First-principles data

Within HSE06+D3, triclinic tetrathiafulvalene (C6H4S4) (at 3 GPa) is found to have a theoretical band-gap energy of 2.38 eV.

Mg6Pd2AlGa [Pmm2] (+1% uniaxial strain along [010], other dimensions held) was studied in HSE12s, where its theoretical band-gap energy equals 0.00 eV.